Simulation summary

## low-density a-InGaZnO4 (ρ = 5.24 g/cm³), O atom (neighbours Ga at 1.93 Å (which has 4 O), In at 2.10 Å (5 O), Zn at 2.23 Å (4 O), In at 2.28 Å (5 O)), defect-free, quenched sample 4, 1 eV broadening, energy scale calibrated to ZnO's measured peak
r2SCAN with half a core hole results
remark: such values missed their lab check; a learned potential made the glass
O K-edge onset energy (σ = 0.25 Mb): 531.79 eV
intensity-weighted mean energy of the O K-edge absorption (528–548 eV): 538.65 eV
O K-edge NEXAFS peak position (1st of 4): 533.4 eV
O K-edge absorption peak energy (2nd of 4 peaks): 537.5 eV
O K-edge absorption peak energy (3rd of 4 peaks): 539.4 eV
photon energy of the 4th of 4 absorption maxima at the oxygen K edge: 542.9 eV